According to PBEsol on HSE06 geometries, C on Si's site next to interstitial Cr in diamond cubic Si (Fd-3m) (charge 0, spin 2, about Cs symmetry, nucleus: Si with 4 Si at 2.36 Å, 3.3 Å from the atom with the most spin) has an integrated spin magnetization in the atom's Voronoi volume of 0.024 electrons.